{"formula": "monoclinic InAg7O4", "sg": "C2/m, #12", "xc": "DFT (PBE)", "formation energy [eV atom⁻¹]": -0.15}